DFT results

When a neutral Pt-site vacancy (V_Pt) (5-fold site) in Ga4Pt3SnSr2 (space group P-4m2, tetragonal) (30-atom cell) is calculated with DFT-PBEsol, the N(E) within ~0.4 eV of EF is 0.456 states/eV per atom.
When Se substituting for P (site 4 of 4) in In2Ga3P4Sb (space group Cm) (1 in 12) is calculated with DFT-HSE06, the substitution energy E_sub is 0.42 eV.